When Si(100) with a CaCl<sub>2</sub>(110) overlayer is calculated with r2SCAN+rVV10, the d<sub>min</sub> (film–substrate) is 2.30 Å and the interfacial dipole energy is -0.233 eV.

When MgO(100) with a KF(100) overlayer is calculated with r2SCAN+rVV10, the W<sub>sep</sub> is 0.329 J/m², the d<sub>min</sub> (film–substrate) is 2.15 Å and the interfacial dipole energy is -1.43 eV.